Compound & System & Functional & Remark & Result \\
\hline
amorphous In-Ga-Zn oxide (In:Ga:Zn = 1:2:1) & Ga atom (bonded to 4 O; to 5 O without the defect; 2.54 Å from the defect) at an O vacancy with one H 2.3 Å away (charge -1; as H on metal; the missing O was bonded to 1 In, 2 Ga and 1 Zn; the metals nearest to the vacant site are Ga at 1.6 Å, In at 1.7 Å, Ga at 2.5 Å, Zn at 2.6 Å and In at 3.7 Å) & HSE06 on r2SCAN geometries & such values missed their lab check; a learned potential made the glass; metals trap two of the electrons, and in HSE06 such forms are almost never as stable as charge +1 & ⁷¹Ga C_Q -23.3 MHz \\
amorphous Ga-Zn oxide (Ga:Zn = 5:1) & Ga atom (bonded to 5 O at 1.83 to 2.05 Å) (the higher in coupling of 2 such), defect-free, quenched sample 8 & r2SCAN & such values missed their lab check; a learned potential made the glass & ⁷¹Ga C_Q -15.6 MHz; ηQ 0.39 \\
gallium zinc oxide (amorphous, 1 Ga per 1 Zn) & Ga atom (bonded to 4 O; to 5 O without the defect; 2.33 Å from the defect) at interstitial H (charge +1; as a hydroxyl; nearest metals Ga at 2.3 Å, Ga at 2.3 Å, Zn at 2.4 Å, Ga at 2.7 Å and Zn at 3.0 Å) & r2SCAN & such values missed their lab check; a learned potential made the glass; includes a lasting rearrangement of the glass & ⁷¹Ga C_Q 25.1 MHz; ηQ 0.67 \\
amorphous Ga-Zn oxide (Ga:Zn = 1:2) & Ga atom (bonded to 4 O; 3.02 Å from the defect) at an O vacancy (charge +2; the missing O was bonded to 1 Ga and 2 Zn; nearest metals Ga at 1.9 Å, Zn at 2.6 Å, Zn at 3.0 Å, Ga at 3.0 Å and Zn at 3.6 Å) & r2SCAN & such values missed their lab check; a learned potential made the glass & ⁷¹Ga C_Q 18.4 MHz; ηQ 0.70 \\